Simulation summary

* H-elimination step cyclo[CCCH2CH2CCHCH2CH]* → cyclo[CCCH2CH2CCCH2CH]* + H* on an Ru(0001) slab: harmonic transition-state theory on r2SCAN+rVV10//rev-vdW-DF2 (remark: the same calculation in rev-vdW-DF2 missed its lab check on barriers) log₁₀ of the forward rate constant kf (s⁻¹) at 200 °C 11.8, log₁₀ of the forward rate constant kf (s⁻¹) at 300 °C 12.1, log₁₀ of the forward rate constant kf (s⁻¹) at 400 °C 12.3, log10 of the site-normalized backward rate constant in s⁻¹ at unit coverages, 300 °C 7.0